DFT results

| compound | space group | system | functional | remark | result |
|---|---|---|---|---|---|
| 2H-WSe2 | - | Hf on the W site, 1 in 8 | rev-vdW-DF2 | doubtful: it includes the strain energy of another functional's geometry | energy of substitution -0.89 eV |
| CaMnGe2O7 | C2 | Pb on the Ge site, 1 in 6 | LAK | - | net μ_spin per cell 9 μB; maximum atom-resolved spin moment 2.856 μB |
| TaMn5 | Cmmm | - | r2SCAN | doubtful | net magnetization 0.67 μB per atom |
| K2MgH3F | Immm | (100) surface, 9.9 Å film | SOGGA | doubtful: it includes the strain energy of another functional's geometry | surface energy 0.39 J m-2 |
| CrSi2 | Fddd | neutral Cr monovacancy, 36-atom cell | HSE06 | - | calculated energy gap between occupied and unoccupied states 0.000 eV |
| Mn2Co4Au2N | I4/mmm | - | HSE06 | - | net magnetization 1.66 μB per atom |
| Sc5Ni2Sn | Fmmm | Pd on the Ni site, 1 in 8 | MACE-MPA-0 (machine-learned potential) | - | energy of substitution -0.77 eV |
| PtPd2Te4Se2 | Cm | S substituting for Se (next to 3 Pd), 1 in 6 | optB86b-vdW | doubtful: it includes the strain energy of another functional's geometry | energy of substitution 0.04 eV |
| Nb3Ir | Pm-3n | Sb substituting for Nb, 1 in 24 | PET-MAD-S 1.6 (machine-learned potential) | - | energy of substitution 0.24 eV |
| Fe2CoPtNi2 | P4mm | (110) surface, 7.3 Å film | r2SCAN | doubtful: it includes the strain energy of another functional's geometry | surface energy 2.23 J m-2 |
| MnCl2Br2 | P-1 | neutral H in an interstitial position, 30-atom cell, from the pure elements | rVV10 | - | defect formation energy -0.20 eV |
| KPF6 | R-3 | (11-20) surface, 11.0 Å film | PBEsol | - | surface energy 0.07 J m-2 |